Simulation summary

We ran a mean-field microkinetic model on RPBE//rev-vdW-DF2 (worse than guessing on published processes) on thermal ALD of CoSi2 on Co/Si-terminated CoSi2(110) using Co(acac)2 followed by SiH4 (doses: 10 Pa for 2 s then 100 Pa for 10 s, with 5 s purges, acac: acetylacetonate) (remark: this model missed its lab check; the model has no sink for the precursor's carbon, so any that stays limits growth; no growth of CoSi2; that may be false, as this functional puts deposition too far uphill; not yet steady) and found that its net number of Co atoms deposited per unit area per cycle at 100 °C is 0.00 atoms/nm² and its net number of Si atoms deposited per unit area per cycle at 100 °C is 0.0090 atoms/nm².